MgInAlO4 (R3m), (11-20) surface, 8.2 Å film | DFT (PBEsol) | E_surf: 1.3 J/m2
Zr3CN2 (Immm), (010) surface, 4.6 Å film | DFT (r2SCAN) (remark: doubtful: it includes the strain energy of another functional's geometry) | E_surf: 1.7 J/m2
C14 Laves phase Mg2Cu3Si, (10-10) surface, 8.6 Å film | DFT (PBEsol) | E_surf: 1.4 J/m2
Ag2CuAl (I-4m2), (100) surface, 7.7 Å film | EAM (force field) | E_surf: 1.1 J/m2
InGaAlN3 (P3m1), (11-20) surface, 8.1 Å film | DFT (PBEsol) | E_surf: 1.6 J/m2
BaSeS3 (P21/m), (100) surface, 16.3 Å film | DFT (PBEsol) | E_surf: 0.3 J/m2
Rb2OsBr6 (Fm-3m), (111) surface, 17.9 Å film | DFT (PBEsol) | E_surf: 0.1 J/m2
BaCu2S2 (I4/mmm), (100) surface, 7.7 Å film | rSCAN (remark: doubtful: it includes the strain energy of another functional's geometry) | E_surf: 0.7 J/m2